## InGaZnO₄ in the amorphous phase, Ga atom (bonded to 4 O; 3.52 Å from the defect) at an O vacancy holding one H (charge -1; as H on metal; the missing O was bonded to 3 In and 1 Zn; nearest metals Zn at 1.6 Å, In at 1.9 Å, In at 2.4 Å, In at 2.4 Å and Ga at 3.5 Å)
HSE06 on r2SCAN geometries results
remark: such values missed their lab check; a learned potential made the glass; metals trap two of the electrons, and in HSE06 such forms are almost never as stable as charge +1
quadrupole coupling C_Q of ⁷¹Ga: 13.6 MHz